Calculated properties

Task: estimate the a learned potential, in random cells that it relaxed and DFT didn't result for CuInRh₂ (space group Fm3̄m) (pair: Cu In).
Answer: ordering energy ΔE_ord from a machine-learned interatomic potential, in cells optimised with that potential and not with DFT 29 meV/atom